{"compound": "Rb2LiPO4", "space_group": "Cmc21", "method": "r2SCAN", "elastic constant (C44) [GPa]": 10.3, "elastic constant (C55) [GPa]": 10.2, "elastic constant (C66) [GPa]": 10.0}
{"compound": "ZrSc₂YS₄", "space_group": "P2/m, monoclinic", "method": "r2SCAN", "permittivity at 633 nm (ε1)": -8.9, "permittivity at 633 nm (ε2)": 3.0}